Calculated properties

With LAK on r2SCAN geometries, we obtain for InGaZnO4:Se (R3m, 11.1% substitution on the Ga site, [Se] = 1.4×10²¹ cm⁻³) (crystal with Ga and Zn in separate layers, periodic array of neutral dopants, at the undoped r2SCAN lattice, site symmetry m, no spin-orbit coupling) (remark: not checked against measurements; another form is close in energy, and other methods may prefer it) a mean energy of the majority-spin Se p level in the conduction band (above the valence band edge) of 4.50 eV, a bottom of the majority-spin Se p level in the conduction band (above the valence band edge) of 4.30 eV, a top of the majority-spin Se p level in the conduction band (above the valence band edge) of 4.75 eV, a filling of the majority-spin Se p level in the conduction band of 0.0 % and a share on Se of the majority-spin Se p level in the conduction band of 35 %.